Relaxed structures from a DFT study of Mn substituting for Co at the coincidence interface of Si-terminated CoSi2(111) with N-terminated wurtzite AlN(000-1)

They can include metastable forms and reference structures, such as a clean host or a free molecule. Learned potentials proposed many of the starting structures, and made any amorphous part.

A periodic cell (Al52Co35MnN52Si72, net moment 0.9 μB), relaxed in r2SCAN with the first 53 atoms held:
212
Lattice="11.2757 0 0 -5.6379 9.765 0 -1.1469 0.1713 22.6088" pbc="T T T"
Co 1.336 0.037 0.411
Co 5.09 0.062 0.425
Co 3.143 3.246 0.444
Co -0.554 3.274 0.433
Co -2.417 6.636 0.377
Co 5.113 6.554 0.401
Co 3.284 9.759 0.373
Co 6.971 3.286 0.582
Si -0.534 5.492 1.172
Si 3.195 5.456 1.185
Si 1.358 8.713 1.197
Si 5.07 2.213 1.343
Si 8.859 2.172 1.307
Si 6.989 5.485 1.274
Si 5.119 8.709 1.316
Si -2.42 8.757 1.317
Si 1.305 2.182 1.351
N 0.176 6.709 19.482
N 4.488 2.232 19.63
N 7.559 2.936 19.614
N -0.649 3.712 19.625
N 2.351 4.533 19.625
N 5.415 5.24 19.62
N -2.798 5.924 19.609
N 3.19 7.514 19.621
N -2.012 8.928 19.637
N 0.988 9.7 19.614
N 9.715 0.719 19.677
N 1.488 1.466 19.693
N -5.023 8.213 19.681
Al 6.229 1.706 20.177
Al 4.09 4 20.186
Al 7.144 4.7 20.184
Al -1.04 5.482 20.207
Al 1.856 6.281 20.202
Al -0.272 8.388 20.196
Al 3.259 0.918 20.273
Al -1.973 2.517 20.271
Al 1.117 3.248 20.291
Al 4.889 6.96 20.266
Al -3.301 7.631 20.295
Al 2.716 9.279 20.291
Al 0.179 0.21 20.4
Si 0.177 4.501 22.486
Si -5.459 7.832 22.547
Si 2.111 7.807 22.468
Si -1.71 7.852 22.473
Si -1.66 1.294 22.553
Si 2.057 1.276 22.568
Si 5.848 1.311 22.583
Si 3.943 4.515 22.59
Si -3.594 4.557 22.588
Co 0.189 6.721 22.59
Si 8.866 0.037 2.75
Si -2.42 6.585 2.748
Si 1.348 6.571 2.719
Si 1.342 0.042 2.792
Si 5.089 0.057 2.776
Si -0.528 3.29 2.773
Si 3.201 3.271 2.799
Si 6.976 3.287 2.845
Si 5.099 6.573 2.755
Co 3.2 5.481 3.445
Co -0.51 5.501 3.45
Co 6.971 5.494 3.52
Co 1.336 8.725 3.481
Co 1.326 2.185 3.628
Co 5.082 2.193 3.622
Co 8.885 2.186 3.563
Co -2.412 8.739 3.585
Co 5.086 8.746 3.587
Si -2.4 4.4 4.196
Si 1.343 4.385 4.297
Si 5.079 4.409 4.285
Si 3.208 7.638 4.316
Si -4.31 7.666 4.322
Si -0.532 7.66 4.33
Si -0.54 1.122 4.433
Si 7.004 1.118 4.356
Si 3.197 1.119 4.455
Si 3.195 5.482 5.738
Si 8.902 2.221 5.816
Si -0.491 5.533 5.753
Si 6.951 5.548 5.77
Si 1.364 8.739 5.791
Si 1.33 2.148 5.921
Si 5.097 2.221 5.861
Si -2.42 8.744 5.865
Si 5.054 8.801 5.891
Co -2.41 4.474 6.445
Co 1.367 4.407 6.603
Co 5.076 4.438 6.62
Co 3.158 7.621 6.618
Co -4.333 7.739 6.638
Co -0.499 7.671 6.709
Co 7.105 1.153 6.751
Co -0.582 1.147 6.943
Co 3.17 1.073 6.877
Si -0.553 3.411 7.129
Si 7.019 3.372 7.09
Si 5.061 6.606 7.142
Si 5.178 0.113 7.161
Si -2.452 6.587 7.17
Si 3.203 3.283 7.257
Si 1.341 6.484 7.466
Si 3.214 9.634 7.571
Si -4.334 9.769 7.737
Si -2.426 4.118 8.737
Si 5.191 3.711 8.781
Si 1.437 4.206 8.894
Si -0.578 7.174 8.942
Si 3.21 7.253 8.879
Si -4.495 7.401 8.887
Si 6.918 0.515 8.976
Si -0.741 0.767 9.189
Co 7.133 2.739 9.224
Co 5.08 5.883 9.242
Co -0.534 3.054 9.297
Mn -0.998 9.486 9.292
Co 3.369 2.517 9.387
Co -2.574 6.245 9.376
Co 1.47 6.252 10.065
Co 2.992 9.175 10.129
Si 6.988 4.883 10.19
Si 5.445 1.744 10.324
Si 8.936 2.1 10.336
Si 3.558 4.551 10.344
Si -0.742 5.163 10.296
Co -4.833 9.471 10.303
Si 1.202 2.314 10.417
Si 4.955 7.705 10.509
Si -2.934 8.098 10.508
Si 0.633 8.416 10.511
Si 2.947 0.703 10.579
N 7.054 4.764 12.05
N 6.036 1.737 12.115
N 9.169 2.36 12.122
N 1.077 3.016 12.149
N 3.96 4.103 12.121
N -1.043 5.335 12.11
N 1.9 6.181 12.196
N 4.947 7.108 12.216
N -0.08 8.443 12.219
N 2.766 9.237 12.223
N 0.227 0.161 12.311
N -3.128 7.736 12.274
N 3.201 0.904 12.366
Al 7.43 2.966 12.633
Al -2.803 5.916 12.644
Al 9.749 0.617 12.743
Al -0.694 3.552 12.665
Al 5.322 5.307 12.678
Al 3.141 7.487 12.743
Al 4.38 2.304 12.789
Al 2.234 4.454 12.764
Al 0.225 6.653 12.751
Al -4.936 8.246 12.829
Al 1.091 9.801 12.797
Al 1.467 1.348 12.933
Al -1.826 8.967 12.855
N 7.516 2.959 14.565
N -0.692 3.65 14.581
N 5.363 5.226 14.596
N -2.848 5.926 14.572
N 9.732 0.692 14.661
N 4.479 2.249 14.673
N 2.305 4.434 14.656
N 0.159 6.692 14.65
N 3.203 7.465 14.659
N -4.986 8.191 14.712
N -1.945 8.96 14.716
N 1.043 9.76 14.677
N 1.482 1.432 14.779
Al 6.225 1.738 15.245
Al -2.013 2.435 15.207
Al 7.104 4.71 15.191
Al -1.13 5.409 15.188
Al 1.91 6.206 15.217
Al 4.945 6.973 15.243
Al 2.785 9.226 15.243
Al 0.172 0.176 15.299
Al 3.225 0.949 15.299
Al 1.026 3.186 15.28
Al 4.057 3.994 15.25
Al -3.257 7.679 15.251
Al -0.223 8.459 15.256
N 6.235 1.719 17.142
N -1.994 2.452 17.12
N 4.077 3.982 17.147
N 7.117 4.706 17.105
N -1.124 5.426 17.079
N 1.923 6.22 17.103
N 4.946 6.973 17.145
N -3.284 7.689 17.148
N -0.254 8.466 17.127
N 2.775 9.235 17.142
N 0.174 0.194 17.192
N 3.215 0.946 17.186
N 1.048 3.206 17.167
Al 0.176 6.698 17.631
Al 4.498 2.221 17.736
Al 7.556 2.953 17.715
Al -0.686 3.698 17.728
Al 2.336 4.486 17.729
Al 5.392 5.231 17.721
Al -2.835 5.941 17.711
Al 3.205 7.484 17.72
Al -1.992 8.944 17.738
Al 1.034 9.714 17.719
Al 9.718 0.704 17.767
Al 1.474 1.449 17.782
Al -5.019 8.21 17.77

A periodic cell (Al52Co35MnN52Si72, net moment 0.8 μB), relaxed in r2SCAN with the first 53 atoms held:
212
Lattice="11.2757 0 0 -5.6379 9.765 0 -1.1469 0.1713 22.6088" pbc="T T T"
Co 1.336 0.037 0.411
Co 5.09 0.062 0.425
Co 3.143 3.246 0.444
Co -0.554 3.274 0.433
Co -2.417 6.636 0.377
Co 5.113 6.554 0.401
Co 3.284 9.759 0.373
Co 6.971 3.286 0.582
Si -0.534 5.492 1.172
Si 3.195 5.456 1.185
Si 1.358 8.713 1.197
Si 5.07 2.213 1.343
Si 8.859 2.172 1.307
Si 6.989 5.485 1.274
Si 5.119 8.709 1.316
Si -2.42 8.757 1.317
Si 1.305 2.182 1.351
N 0.176 6.709 19.482
N 4.488 2.232 19.63
N 7.559 2.936 19.614
N -0.649 3.712 19.625
N 2.351 4.533 19.625
N 5.415 5.24 19.62
N -2.798 5.924 19.609
N 3.19 7.514 19.621
N -2.012 8.928 19.637
N 0.988 9.7 19.614
N 9.715 0.719 19.677
N 1.488 1.466 19.693
N -5.023 8.213 19.681
Al 6.229 1.706 20.177
Al 4.09 4 20.186
Al 7.144 4.7 20.184
Al -1.04 5.482 20.207
Al 1.856 6.281 20.202
Al -0.272 8.388 20.196
Al 3.259 0.918 20.273
Al -1.973 2.517 20.271
Al 1.117 3.248 20.291
Al 4.889 6.96 20.266
Al -3.301 7.631 20.295
Al 2.716 9.279 20.291
Al 0.179 0.21 20.4
Si 0.177 4.501 22.486
Si -5.459 7.832 22.547
Si 2.111 7.807 22.468
Si -1.71 7.852 22.473
Si -1.66 1.294 22.553
Si 2.057 1.276 22.568
Si 5.848 1.311 22.583
Si 3.943 4.515 22.59
Si -3.594 4.557 22.588
Co 0.189 6.721 22.59
Si 8.865 0.033 2.749
Si -2.421 6.584 2.744
Si 1.344 6.568 2.716
Si 1.338 0.04 2.79
Si 5.088 0.054 2.774
Si -0.536 3.277 2.774
Si 3.2 3.264 2.804
Si 6.973 3.282 2.847
Si 5.096 6.57 2.755
Co -0.514 5.49 3.435
Co 3.195 5.476 3.443
Co 6.97 5.497 3.515
Co 1.336 8.723 3.477
Co 1.321 2.179 3.632
Co 5.083 2.186 3.628
Co 8.875 2.173 3.571
Co -2.417 8.74 3.579
Co 5.087 8.742 3.589
Si -2.405 4.394 4.186
Si 1.337 4.382 4.287
Si 5.08 4.405 4.274
Si 3.203 7.638 4.313
Si -4.306 7.668 4.328
Si -0.534 7.652 4.306
Si -0.547 1.115 4.439
Si 6.993 1.105 4.375
Si 3.198 1.117 4.457
Si -0.507 5.51 5.732
Si 3.189 5.483 5.733
Si 8.88 2.186 5.831
Si 6.956 5.55 5.762
Si 1.349 8.731 5.8
Si 1.322 2.137 5.928
Si 5.101 2.18 5.881
Si -2.413 8.75 5.864
Si 5.057 8.796 5.896
Co -2.424 4.448 6.43
Co 1.345 4.407 6.595
Co 5.087 4.447 6.584
Co -0.502 7.641 6.635
Co 3.159 7.614 6.606
Co -4.317 7.747 6.657
Co 7.071 1.116 6.8
Co 3.191 1.083 6.877
Co -0.593 1.131 6.958
Si -0.567 3.394 7.119
Si 7.013 3.355 7.079
Si 5.068 6.607 7.138
Si 3.205 3.321 7.205
Si -2.439 6.571 7.152
Si -0.499 9.811 7.285
Si 1.314 6.5 7.459
Si 3.2 9.612 7.585
Si -4.324 9.794 7.752
Si 5.216 3.739 8.748
Si -2.417 4.142 8.721
Si 1.44 4.243 8.904
Si 3.213 7.233 8.863
Si -0.661 7.303 8.899
Si -4.501 7.449 8.913
Si 6.934 0.537 9.025
Si -0.766 0.742 9.216
Co 7.153 2.748 9.224
Co 5.091 5.905 9.243
Mn 3.387 2.412 9.306
Co -0.528 3.063 9.289
Co -2.589 6.252 9.36
Co -0.991 9.564 9.446
Co 1.412 6.328 10.03
Co 2.913 9.098 10.145
Si 6.995 4.879 10.191
Si 8.955 2.135 10.338
Si 3.605 4.517 10.325
Si -0.737 5.211 10.273
Co -4.787 9.497 10.275
Si 5.465 1.806 10.352
Si 1.188 2.319 10.429
Si 4.931 7.756 10.5
Si -2.886 8.103 10.502
Si 0.61 8.445 10.522
Si 2.95 0.678 10.649
N 6.05 1.745 12.133
N 9.176 2.369 12.123
N 3.969 4.109 12.118
N 7.062 4.767 12.052
N -1.037 5.346 12.098
N 1.081 3.022 12.154
N 1.903 6.19 12.189
N 4.957 7.125 12.205
N -0.085 8.461 12.226
N 2.766 9.24 12.241
N 0.232 0.172 12.304
N -3.112 7.736 12.273
N 3.203 0.905 12.411
Al 7.439 2.974 12.646
Al -2.796 5.92 12.645
Al 9.753 0.621 12.743
Al -0.69 3.568 12.662
Al 5.33 5.322 12.67
Al 0.231 6.661 12.745
Al 3.147 7.49 12.74
Al 4.388 2.311 12.797
Al 2.242 4.466 12.756
Al -4.924 8.254 12.82
Al 1.097 9.807 12.809
Al 1.463 1.357 12.948
Al -1.825 8.963 12.881
N 7.522 2.963 14.573
N -0.688 3.658 14.579
N 5.368 5.233 14.592
N -2.845 5.93 14.573
N 0.162 6.699 14.647
N 9.737 0.697 14.662
N 4.484 2.256 14.681
N 2.31 4.439 14.651
N 3.209 7.468 14.658
N -4.98 8.198 14.707
N -1.942 8.96 14.734
N 1.045 9.763 14.686
N 1.482 1.439 14.789
Al -2.007 2.44 15.209
Al 7.107 4.715 15.192
Al -1.126 5.416 15.188
Al 1.914 6.21 15.213
Al 4.949 6.978 15.24
Al 2.79 9.229 15.242
Al 0.174 0.179 15.303
Al 3.227 0.954 15.303
Al 6.229 1.743 15.25
Al 1.029 3.195 15.281
Al 4.061 4.002 15.25
Al -3.256 7.68 15.256
Al -0.219 8.461 15.264
N 6.237 1.721 17.146
N -1.99 2.455 17.121
N 4.079 3.986 17.147
N 7.119 4.708 17.105
N -1.122 5.429 17.079
N 1.925 6.222 17.101
N 4.949 6.976 17.144
N -0.251 8.467 17.133
N 2.778 9.237 17.142
N 0.176 0.195 17.195
N 3.217 0.949 17.189
N 1.05 3.211 17.168
N -3.284 7.69 17.151
Al 0.178 6.7 17.632
Al 4.5 2.224 17.737
Al 7.558 2.956 17.715
Al -0.684 3.701 17.728
Al 2.338 4.489 17.729
Al 5.394 5.234 17.722
Al -2.834 5.942 17.712
Al 3.208 7.486 17.718
Al -1.991 8.947 17.738
Al 1.037 9.716 17.72
Al 9.719 0.706 17.768
Al 1.475 1.452 17.781
Al -5.018 8.211 17.772

A periodic cell (Al52Co35MnN52Si72, net moment 0.5 μB), relaxed in r2SCAN with the first 53 atoms held:
212
Lattice="11.2757 0 0 -5.6379 9.765 0 -1.1469 0.1713 22.6088" pbc="T T T"
Co 1.336 0.037 0.411
Co 5.09 0.062 0.425
Co 3.143 3.246 0.444
Co -0.554 3.274 0.433
Co -2.417 6.636 0.377
Co 5.113 6.554 0.401
Co 3.284 9.759 0.373
Co 6.971 3.286 0.582
Si -0.534 5.492 1.172
Si 3.195 5.456 1.185
Si 1.358 8.713 1.197
Si 5.07 2.213 1.343
Si 8.859 2.172 1.307
Si 6.989 5.485 1.274
Si 5.119 8.709 1.316
Si -2.42 8.757 1.317
Si 1.305 2.182 1.351
N 0.176 6.709 19.482
N 4.488 2.232 19.63
N 7.559 2.936 19.614
N -0.649 3.712 19.625
N 2.351 4.533 19.625
N 5.415 5.24 19.62
N -2.798 5.924 19.609
N 3.19 7.514 19.621
N -2.012 8.928 19.637
N 0.988 9.7 19.614
N 9.715 0.719 19.677
N 1.488 1.466 19.693
N -5.023 8.213 19.681
Al 6.229 1.706 20.177
Al 4.09 4 20.186
Al 7.144 4.7 20.184
Al -1.04 5.482 20.207
Al 1.856 6.281 20.202
Al -0.272 8.388 20.196
Al 3.259 0.918 20.273
Al -1.973 2.517 20.271
Al 1.117 3.248 20.291
Al 4.889 6.96 20.266
Al -3.301 7.631 20.295
Al 2.716 9.279 20.291
Al 0.179 0.21 20.4
Si 0.177 4.501 22.486
Si -5.459 7.832 22.547
Si 2.111 7.807 22.468
Si -1.71 7.852 22.473
Si -1.66 1.294 22.553
Si 2.057 1.276 22.568
Si 5.848 1.311 22.583
Si 3.943 4.515 22.59
Si -3.594 4.557 22.588
Co 0.189 6.721 22.59
Si 8.866 0.024 2.747
Si -2.42 6.581 2.742
Si 1.35 6.564 2.709
Si 1.339 0.035 2.792
Si 5.087 0.05 2.776
Si -0.53 3.265 2.772
Si 3.196 3.26 2.801
Si 6.964 3.271 2.847
Si 5.093 6.567 2.753
Co -0.505 5.481 3.426
Co 3.197 5.472 3.442
Co 6.967 5.49 3.511
Co 1.335 8.717 3.473
Co 1.321 2.17 3.638
Co 5.073 2.181 3.63
Co 8.873 2.162 3.563
Co -2.417 8.731 3.583
Co 5.088 8.735 3.593
Si -2.399 4.387 4.133
Si 1.345 4.372 4.295
Si 5.076 4.397 4.275
Si -0.531 7.64 4.301
Si 3.201 7.63 4.315
Si -4.309 7.66 4.329
Si -0.548 1.108 4.439
Si 6.985 1.097 4.374
Si 3.193 1.103 4.465
Si -0.481 5.494 5.718
Si 3.187 5.473 5.734
Si 8.874 2.165 5.823
Si 6.945 5.543 5.757
Si 1.347 8.719 5.796
Si 1.326 2.124 5.938
Si 5.077 2.167 5.886
Si -2.409 8.721 5.866
Si 5.055 8.789 5.904
Co -2.407 4.438 6.351
Co 1.369 4.389 6.612
Co 5.07 4.435 6.593
Co -0.495 7.608 6.633
Co 3.159 7.606 6.61
Co -4.318 7.732 6.661
Co 7.045 1.107 6.788
Co 3.171 1.048 6.895
Co -0.602 1.127 6.959
Si 7.019 3.365 7.019
Si -0.571 3.391 7.095
Si -2.438 6.534 7.145
Si 5.065 6.599 7.142
Si 3.208 3.27 7.259
Si -0.514 9.776 7.273
Si 1.321 6.485 7.462
Si 3.186 9.611 7.582
Si -4.354 9.778 7.766
Si -2.409 4.226 8.656
Si 5.221 3.738 8.769
Si 1.439 4.234 8.903
Si 3.211 7.216 8.866
Si -0.658 7.296 8.891
Si -4.513 7.469 8.927
Si 6.896 0.459 9.013
Mn 7.191 2.698 9.147
Si -0.807 0.763 9.225
Co 5.099 5.912 9.248
Co -0.55 3.084 9.276
Co 3.397 2.537 9.394
Co -2.598 6.297 9.363
Co -0.997 9.548 9.444
Co 1.419 6.301 10.041
Si 7.013 4.839 10.201
Co 2.898 9.053 10.15
Si 5.499 1.808 10.349
Si 3.593 4.564 10.345
Si -0.755 5.227 10.284
Co -4.799 9.531 10.267
Si 1.191 2.339 10.411
Si 8.983 2.258 10.405
Si 4.924 7.772 10.505
Si -2.898 8.15 10.502
Si 0.605 8.42 10.533
Si 2.963 0.742 10.598
N 6.041 1.752 12.142
N 1.082 3.043 12.146
N 3.971 4.127 12.125
N 7.064 4.784 12.068
N -1.042 5.362 12.11
N 9.196 2.393 12.176
N 1.901 6.201 12.199
N 4.959 7.139 12.208
N -0.089 8.467 12.229
N 2.766 9.255 12.243
N 0.232 0.185 12.302
N -3.117 7.765 12.27
N 3.204 0.934 12.38
Al 7.436 2.987 12.65
Al -2.8 5.945 12.647
Al -0.676 3.591 12.688
Al 5.334 5.338 12.676
Al 3.147 7.504 12.744
Al 9.757 0.63 12.753
Al 4.385 2.327 12.804
Al 2.242 4.476 12.762
Al 0.227 6.67 12.756
Al -4.925 8.271 12.823
Al 1.095 9.816 12.809
Al 1.466 1.373 12.933
Al -1.829 8.993 12.869
N 7.52 2.973 14.579
N -0.683 3.673 14.596
N 5.368 5.244 14.597
N -2.844 5.945 14.576
N 9.737 0.704 14.669
N 4.482 2.267 14.685
N 2.31 4.449 14.656
N 0.162 6.71 14.655
N 3.208 7.477 14.661
N -4.981 8.209 14.709
N -1.943 8.978 14.726
N 1.044 9.773 14.687
N 1.483 1.45 14.781
Al -2.007 2.45 15.211
Al 7.108 4.727 15.193
Al -1.127 5.429 15.195
Al 1.914 6.22 15.217
Al 4.95 6.989 15.243
Al 2.789 9.237 15.245
Al 0.176 0.19 15.302
Al 3.225 0.966 15.304
Al 6.228 1.752 15.252
Al 1.033 3.203 15.287
Al 4.061 4.013 15.254
Al -3.255 7.694 15.255
Al -0.221 8.473 15.263
N 6.237 1.726 17.147
N -1.99 2.461 17.123
N 4.079 3.992 17.15
N 7.119 4.715 17.107
N -1.123 5.436 17.084
N 1.925 6.228 17.104
N 4.949 6.983 17.146
N -0.253 8.473 17.133
N 2.777 9.242 17.145
N 0.177 0.202 17.195
N 3.216 0.955 17.189
N 1.052 3.215 17.172
N -3.283 7.698 17.151
Al 0.178 6.706 17.632
Al 4.5 2.229 17.737
Al 7.558 2.961 17.715
Al -0.684 3.706 17.729
Al 2.339 4.495 17.731
Al 5.395 5.239 17.722
Al -2.834 5.949 17.713
Al 3.208 7.491 17.719
Al -1.991 8.953 17.739
Al 1.036 9.721 17.72
Al 9.719 0.711 17.768
Al 1.475 1.457 17.784
Al -5.018 8.217 17.772

A slab (Al52Co35MnN52Si72, net moment 10.7 μB), relaxed in r2SCAN with the first 53 atoms held:
212
Lattice="11.2757 0 0 -5.6379 9.765 0 0 0 33.66" pbc="T T F"
N 0.176 6.709 13.651
N 9.715 0.719 13.846
N 4.488 2.232 13.799
N 7.559 2.936 13.782
N -0.649 3.712 13.794
N 2.351 4.533 13.793
N 5.415 5.24 13.789
N -2.798 5.924 13.778
N 3.19 7.514 13.79
N 6.253 8.213 13.85
N -2.012 8.928 13.806
N 0.988 9.7 13.783
N 1.488 1.466 13.862
Al 6.229 1.706 14.346
Al 3.259 0.918 14.441
Al 9.303 2.517 14.44
Al 4.09 4 14.354
Al 7.144 4.7 14.353
Al -1.04 5.482 14.376
Al 1.856 6.281 14.371
Al 4.889 6.96 14.434
Al -0.272 8.388 14.364
Al 1.117 3.248 14.46
Al -3.301 7.631 14.463
Al 2.716 9.279 14.459
Al 0.179 0.21 14.569
Si 2.111 7.807 16.637
Si -1.71 7.852 16.642
Si 2.057 1.276 16.737
Si 9.616 1.294 16.721
Si 0.177 4.501 16.654
Si 5.817 7.832 16.716
Si 5.848 1.311 16.752
Si 3.943 4.515 16.758
Si 7.682 4.557 16.756
Co 0.189 6.721 16.759
Co 0.189 0.208 17.189
Co 3.943 0.233 17.203
Co 7.775 0.165 17.151
Co -1.701 3.445 17.211
Co 1.996 3.418 17.222
Co 3.966 6.725 17.178
Co -3.564 6.808 17.154
Co 5.824 3.458 17.36
Si -1.681 5.663 17.95
Si 2.048 5.628 17.963
Si 0.211 8.884 17.974
Si 7.712 2.344 18.084
Si 0.158 2.354 18.128
Si 3.924 2.384 18.12
Si 5.842 5.656 18.052
Si -3.567 8.929 18.094
Si 3.972 8.88 18.094
Mn 5.828 3.46 5.201
N 6.225 1.815 6.395
N 4.181 3.936 6.391
N 7.04 4.64 6.395
N -1.134 5.458 6.539
N 4.934 6.974 6.536
N -0.256 8.488 6.539
N 0.176 0.205 6.623
N 3.214 0.947 6.558
N 9.298 2.471 6.559
N 1.078 3.211 6.6
N 1.921 6.211 6.594
N -3.305 7.687 6.6
N 2.759 9.256 6.601
Al 6.61 0.039 6.854
Al -0.717 3.72 6.918
Al 2.465 4.437 6.883
Al -2.89 5.864 6.851
Al 0.124 6.735 6.905
Al -1.974 8.995 6.921
Al 9.71 0.779 6.973
Al 1.539 1.43 6.976
Al 4.471 2.166 7.012
Al 7.613 2.943 7.016
Al 5.369 5.283 7.007
Al 3.261 7.48 6.952
Al 6.197 8.173 6.965
N 2.375 4.458 8.839
N -2.89 5.956 8.838
N 1.052 9.764 8.841
N 9.731 0.688 8.91
N 1.462 1.463 8.913
N 4.514 2.212 8.936
N 7.555 2.966 8.937
N -0.653 3.708 8.888
N 5.38 5.219 8.932
N 0.196 6.716 8.869
N 3.193 7.492 8.891
N 6.26 8.239 8.907
N -2.007 8.947 8.891
Al -1.13 5.462 9.327
Al -0.249 8.483 9.332
Al 3.206 0.94 9.398
Al 6.251 1.722 9.434
Al 9.309 2.462 9.39
Al 1.062 3.22 9.42
Al 4.094 3.963 9.437
Al 7.112 4.715 9.43
Al 1.919 6.214 9.383
Al 4.942 6.986 9.396
Al -3.293 7.702 9.415
Al 2.763 9.239 9.418
Al 0.181 0.208 9.458
N 9.307 2.458 11.34
N 1.073 3.216 11.35
N -1.124 5.453 11.272
N 1.929 6.222 11.298
N 4.943 6.991 11.343
N -3.301 7.7 11.347
N -0.264 8.48 11.28
N 2.769 9.244 11.344
N 0.182 0.21 11.383
N 3.203 0.946 11.352
N 6.242 1.709 11.36
N 4.081 3.976 11.361
N 7.125 4.713 11.355
Al -0.67 3.718 11.849
Al 0.174 6.718 11.758
Al 9.721 0.714 11.906
Al 1.483 1.461 11.914
Al 4.498 2.21 11.867
Al 7.567 2.951 11.855
Al 2.348 4.49 11.877
Al 5.392 5.237 11.861
Al -2.832 5.954 11.858
Al 3.205 7.491 11.857
Al 6.252 8.221 11.909
Al -1.996 8.952 11.855
Al 1.024 9.711 11.862
Si 7.715 0.202 19.544
Si -3.571 6.733 19.538
Si 0.187 6.724 19.494
Si 3.953 6.723 19.546
Si 0.182 0.205 19.579
Si 3.946 0.215 19.567
Si -1.702 3.455 19.565
Si 2.052 3.459 19.584
Si 5.829 3.462 19.633
Co -1.67 5.649 20.224
Co 2.047 5.659 20.245
Co 0.194 8.868 20.24
Co 7.714 2.359 20.343
Co 5.832 5.65 20.32
Co -3.568 8.892 20.335
Co 3.943 8.886 20.338
Co 0.173 2.371 20.369
Co 3.94 2.372 20.371
Si 2.063 1.291 21.11
Si 5.829 1.271 21.106
Si 9.58 1.284 21.14
Si 0.186 4.559 21.083
Si 3.932 4.569 21.069
Si 7.725 4.557 21.067
Si -1.683 7.801 21.084
Si 2.065 7.804 21.107
Si 5.828 7.806 21.098
Si 7.71 2.377 22.629
Si -1.684 5.641 22.566
Si 5.835 5.638 22.624
Si 2.063 5.651 22.589
Si -3.561 8.883 22.639
Si 0.191 8.877 22.566
Si 3.951 8.881 22.63
Si 0.17 2.367 22.672
Si 3.965 2.363 22.667
Co 2.068 1.285 23.402
Co 5.852 1.261 23.42
Co 0.184 4.56 23.369
Co 3.946 4.558 23.36
Co 7.722 4.552 23.364
Co -1.675 7.799 23.375
Co 2.061 7.82 23.415
Co 5.832 7.804 23.394
Co 9.559 1.272 23.456
Si 2.066 3.473 24.136
Si 5.828 3.47 24.137
Si -3.555 6.717 24.14
Si 0.2 0.203 24.17
Si 3.943 0.197 24.163
Si 7.704 0.193 24.176
Si -1.679 3.477 24.156
Si 0.187 6.707 24.166
Si 3.948 6.711 24.15
Si 2.074 1.272 25.699
Si 5.861 1.268 25.704
Si 9.558 1.27 25.731
Si 0.18 4.56 25.673
Si 3.963 4.558 25.665
Si 7.717 4.569 25.662
Si -1.697 7.789 25.668
Si 2.07 7.829 25.698
Si 5.85 7.792 25.685
Co 5.829 3.429 26.434
Co 2.075 3.463 26.417
Co -3.561 6.715 26.422
Co 3.92 6.73 26.449
Co 0.167 0.226 26.467
Co 3.984 0.228 26.464
Co -1.681 3.429 26.456
Co 0.232 6.732 26.471
Si 0.239 2.407 27.083
Si 3.916 2.407 27.074
Si 7.707 2.514 27.097
Si -1.673 5.628 27.102
Si 2.078 5.578 27.093
Si 5.823 5.623 27.081
Si 0.06 8.809 27.137
Si 4.066 8.814 27.113
Si -3.558 8.89 27.098
